Computed values

crystal  symmetry  system  method  remark  result
SrNiSn2  P21/m  -  PBEsol  -  cell volume per atom 24 Å3/atom
Hf4CuZn  P4/mmm  (110) surface plane, 6.7 Å thick film  vdW-DF  -  density of states N(E) averaged over approximately E_F ± 0.2 eV 1.323 states/eV per atom
KTlHgSnTe4  I222  -  LDA  -  electron band mass 0.18 m_e
pseudolyonsite (Cu3V2O8)  -  Ta_V, 1 out of 4  PBEsol  not the ground state; doubtful: the moment doesn't fit the electron count, so bands are partly filled on this k-mesh  density of states N(E) averaged over approximately E_F ± 0.4 eV 0.248 states/eV per atom; DOS spin polarization near E_F -24.26 %; total spin moment per cell 5.727 Bohr magnetons; maximum spin magnetic moment on a single atom 0.584 Bohr magnetons